DFT results

When the HfSi(210) surface reaction SiFI₂* → SiFI* + I* (Si-terminated slab, cell edges b < c < a) is calculated with RPBE//rev-vdW-DF2, the forward activation barrier from the adsorbed reactant is 0.08 eV.

When a free-standing (101) film of 6 cation layers cut from tetragonal (P42/nmc) ZrO2 (indexed on a 3.6 × 3.6 × 5.2 Å cell, with 2 H2O taken up on each face, doped with 2 N for O and 1 O vacancy per 45 Å² cell, dopants in the middle layers) is calculated with PBEsol on r2SCAN+rVV10 geometries (remark: not checked against measurements), the solution energy with NH₃ consumed and H₂O released is 2.666 eV per N.

When niobium diffusion by exchange with a vacancy in Ti₂AlN [P6₃/mmc, no. 194] (on Al's site, paired with a vacancy of Al) is calculated with PBEsol on r2SCAN geometries (remark: the same calculation in r2SCAN missed its lab check), the Ea for diffusion at constant cv is 0.88 eV.

When Hf(NH₂)₃I + NH₃ → Hf(NH₂)₄ + HI (gas-phase protonolysis) is calculated with r2SCAN-D4//ωB97X-D3(BJ) (remark: the same calculation in ωB97M-V missed its lab check on transition metals' reaction enthalpies), the ΔHr(T = 298 K) is 101.5 kJ mol⁻¹.